DFT results

Within PBEsol, MgHf3N4 [Pm-3m] is found to have an E_form of -1.77 eV/atom.
ZnCd3As4O14 [C2] was studied in r2SCAN, where its theoretical density equals 5.298 g/cc, its average nearest-neighbor distance ⟨dNN⟩ equals 1.773 Å, its unit cell dimension a equals 6.896 Å, its b-axis lattice constant equals 8.896 Å, its unit cell dimension c equals 9.669 Å and its β (conventional cell) equals 101.8 °.
Within HSE06, Cu₄NiIr [P4/mmm] is found to have a calculated energy gap of 0.00 eV.
TaTiC [P2₁/m] was studied in HSE06, where its V/N equals 13.4 Å³ per atom.
Ir2PdIn2Ga [I4mm] was studied in r2SCAN, where its E_form equals -0.33 eV/atom.
CdHgS2 [P-4m2] (at 4 GPa) was studied in HSE06, where its calculated energy gap equals 1.26 eV.
Zn₄PbS₄Te [R3m] was studied in PET-MAD-S 1.6 (machine-learned potential), where its V/N equals 23.7 Å³ per atom.
RuTa₅ [C2/m] (+3% [010] uniaxial strain) was studied in HSE06, where its calculated energy gap equals 0.00 eV.
Within HSE06+D3(BJ), CuC₂N₂O₂ [P-1] (remark: not the ground state) is found to have a calculated energy gap of 2.92 eV.
Cd2Mg3S3Se2 [R3m] was studied in PET-MAD-S 1.6 (machine-learned potential), where its elastic constant C44 equals 16.18 GPa, its Poisson's ratio from the Hill-averaged bulk and shear moduli equals 0.348, its aggregate compressional wave velocity VP equals 4.638 km/s, its polycrystalline shear wave velocity equals 2.237 km/s and its Debye temperature derived from elastic moduli equals 255.8 K.
Within LDA, GaCu₆Hf [P4/mmm] is found to have a calculated energy gap of 0.00 eV.
Within HSE06, Sc2HfVO [P4/mmm] (remark: not the ground state) is found to have a net spin moment of 0.47 Bohr magnetons per atom.
LuYO₃ [Pnma] (ε_biax = +3% in the (001) plane) was studied in HSE06+BSE, where its RI at 589 nm (incl. excitons) equals 2.089.
RuV₂ [P-3m1] was studied in r2SCAN-L, where its calculated energy gap equals 0.00 eV.
Within HSE06, CaLi₂I₄ [C2/m] is found to have a calculated energy gap of 5.22 eV.
Hg₃SSe₂ [I-4m2] was studied in HSE06, where its E_form equals -0.29 eV/atom.